r2SCAN+rVV10 run on Pb2NaRbAs2 in No. 156 finished: hole mass (harmonic mean over directions) = 0.377 m_e
SOGGA run on CsRbKCdF5 in Imm2 (remark: doubtful) finished: hole mass (harmonic mean over directions) = 1.949 m_e
r2SCAN+D3(BJ) run on ZrP2O6F2 in No. 164 (remark: doubtful) finished: hole mass (harmonic mean over directions) = 2.215 m_e
rVV10 run on GaAlTe2 in No. 8 (remark: doubtful: it relaxed to a cell whose proportions differ from the given one's by over 8%) finished: hole mass (harmonic mean over directions) = 0.170 m_e, shear modulus (Hill average) = 14.78 GPa, Young's modulus (Hill average) = 37.25 GPa, highest zone-centre vibration of the computed cell = 358.1 cm⁻¹, energy of mixing from GaTe and AlTe in the R-3m structure = -14.15 meV/atom, Poisson's ratio (Hill average) = 0.260
DFT-r2SCAN run on Sr2PbC3O9 in C2 (remark: doubtful) finished: hole mass (harmonic mean over directions) = 5.756 m_e
rev-vdW-DF2 run on Mo2STe3 in No. 31, freestanding sheet, 2 layers finished: hole mass (harmonic mean over directions) = 1.579 m_e
rVV10 run on Sn2HfS3Se3 in No. 146, freestanding sheet, 1 layer finished: hole mass (harmonic mean over directions) = 0.200 m_e
DFT (LDA) run on CuAsSe2 in No. 33 (remark: doubtful: the gap is so narrow that the bands may be inverted) finished: hole mass (harmonic mean over directions) = 0.709 m_e
DFT-PBEsol run on AlGa4P4Sb in No. 8 (remark: doubtful) finished: hole mass (harmonic mean over directions) = 0.281 m_e
DFT (LDA) run on HgK2Cl4 in No. 12 (remark: doubtful) finished: hole mass (harmonic mean over directions) = 1.688 m_e
DFT (LDA) run on NaCu3ZrTe2S2 in Cmm2 finished: hole mass (harmonic mean over directions) = 0.420 m_e
MS-B86bl run on GaSeF in No. 58 (remark: doubtful) finished: hole mass (harmonic mean over directions) = 0.704 m_e
mBJ run on AuAgBa4O4F2 in No. 12 finished: hole mass (harmonic mean over directions) = 2.788 m_e
rSCAN run on WIn3O3F3 in No. 146 finished: hole mass (harmonic mean over directions) = 1.163 m_e
DFT (LDA) run on TeS2 (tellurium disulfide) in No. 5, freestanding sheet, 1 layer finished: hole mass (harmonic mean over directions) = 1.238 m_e
DFT-PBEsol run on Li2CsSb in No. 59 (remark: doubtful) finished: hole mass (harmonic mean over directions) = 0.357 m_e
DFT-PBEsol run on LaSeO3F in No. 2 finished: hole mass (harmonic mean over directions) = 1.976 m_e, shear modulus (Hill average) = 14.47 GPa, Young's modulus (Hill average) = 38.54 GPa, Poisson's ratio (Hill average) = 0.331, longitudinal speed of sound in a polycrystal = 3.729 km/s
mBJ run on InTlB2O6 in No. 148 finished: hole mass (harmonic mean over directions) = 1.706 m_e
DFT-r2SCAN run on MoMgCaBaO6 in No. 216 (remark: doubtful) finished: hole mass (harmonic mean over directions) = 1.425 m_e
r2SCAN+D3(BJ) run on CdI2 in P-3m1, sheet, 1 layer finished: hole mass (harmonic mean over directions) = 0.941 m_e
MS-PBEl run on InGeS3 in No. 12 finished: hole mass (harmonic mean over directions) = 0.873 m_e
DFT-r2SCAN run on AgZnMgF5 in No. 36 (remark: doubtful) finished: hole mass (harmonic mean over directions) = 4.175 m_e
DFT (LDA) run on Cu2SiO3 in No. 36 finished: hole mass (harmonic mean over directions) = 2.810 m_e
r2SCAN+D3(BJ) run on Sr6TeSe2I6 in No. 12 finished: hole mass (harmonic mean over directions) = 0.725 m_e, energy of mixing from Sr2TeI2 and Sr2SeI2 in the R-3m structure = 5.073 meV/atom
r2SCAN+SOC run on SnLiRbF6 in No. 149 (remark: doubtful) finished: hole mass (harmonic mean over directions) = 8.281 m_e
EV93 run on GaAuSe2 in No. 84 (remark: doubtful) finished: hole mass (harmonic mean over directions) = 1.596 m_e
rVV10 run on PbGeSn2Se3Te in Amm2 (remark: doubtful) finished: hole mass (harmonic mean over directions) = 0.275 m_e
TASK run on AsSCl in P3m1 finished: hole mass (harmonic mean over directions) = 1.212 m_e
DFT (LDA) run on Y2O3 (yttria) in No. 12 finished: hole mass (harmonic mean over directions) = 0.872 m_e
SOGGA run on ZnMnF4 in No. 14 (remark: not the ground state; doubtful) finished: hole mass (harmonic mean over directions) = 2.630 m_e
DFT-r2SCAN run on Pt2RbS3 in No. 166 finished: hole mass (harmonic mean over directions) = 1.238 m_e
DFT-PBEsol run on Hg4Pb4Se7S in No. 156 finished: hole mass (harmonic mean over directions) = 0.623 m_e, energy of mixing from PbHgS2 and PbHgSe2 in the P3m1 structure = 5.680 meV/atom